DFT results

crystal & method & remark & bond strength as the dissociation enthalpy at T = 298 K [kJ/mol] \\
\hline
gas-phase reaction GaH2(SiMe3) → GaH2 + SiMe3 & ωB97M(2)//PBE0-D3(BJ) & not checked against measurements & 290.2 \\